OFR2 gives a (11-20) slab of Zr-Au-In compound ZrAuIn (space group P6_3/mmc) (film thickness 9.6 Å) an electronic DOS in a window of about ±0.2 eV centered on the Fermi energy of 0.597 states/eV per atom.

r2SCAN+D3(BJ)-ATM predicts that Te substituting for Se in a sheet of Mg2SeI2 (1 in 9) has an electron affinity χ of 3.3 eV.